Simulation summary

With PBE+U, we obtain for cubic Pd4Mn3O6F6 (I-43m, no. 217) a net spin moment of 0.41 Bohr magnetons per atom.

With PBE+U, we obtain for rhombohedral VBa3LiO6 (R-3c, no. 167) a net spin moment of 0.00 Bohr magnetons per atom.

Calculations on RuCoNiAl (F-43m) with r2SCAN yield a net spin moment of 0.70 Bohr magnetons per atom.

With revPBE, we obtain for cubic Au7Mo (Im-3m, no. 229) a net spin moment of 0.48 Bohr magnetons per atom.

Calculations on tetragonal Al2NiNb (I-4m2, no. 119) (at the lattice parameters of NbRuAl2) with PBEsol yield a net spin moment of 0.00 Bohr magnetons per atom.

With r2SCAN, we obtain for monoclinic NiFeCu2O4 (P2/c, no. 13) a net spin moment of 0.75 Bohr magnetons per atom.

Calculations on hexagonal CoMn2Rb3F9 (P6_3/mmc, no. 194) with PBE+U yield a net spin moment of 0.00 Bohr magnetons per atom.

Calculations on Nb8Cr2Sn3Si3 (Fmm2) with PBE yield a net spin moment of 0.00 Bohr magnetons per atom.

Calculations on tetragonal Gd2SbO2 (I4/mmm, no. 139) with LAK yield a net spin moment of 2.81 Bohr magnetons per atom.

Calculations on monoclinic Cr2Ni2O7 (C2/m, no. 12) with r2SCAN yield a net spin moment of 0.55 Bohr magnetons per atom.

Calculations on EuCa9Zn5As10 (Cm) with PBE+U yield a net spin moment of 0.28 Bohr magnetons per atom.

Calculations on orthorhombic FeCsPO4 (Pna2_1, no. 33) with r2SCAN yield a net spin moment of 0.00 Bohr magnetons per atom.

With PBE+U, we obtain for orthorhombic ZnMnCdS3 (Imm2, no. 44) (+0.75% equibiaxial strain in (001)) a net spin moment of 0.00 Bohr magnetons per atom.

Calculations on tetragonal Mn2SeTe (P4mm, no. 99) with rev-vdW-DF2 yield a net spin moment of 0.72 Bohr magnetons per atom.

With LDA+U, we obtain for orthorhombic Cu3MgO4 (Amm2, no. 38) a net spin moment of 0.37 Bohr magnetons per atom.

Calculations on rhombohedral Cr3TiO6 (R3, no. 146) with r2SCAN (remark: doubtful) yield a net spin moment of 0.20 Bohr magnetons per atom.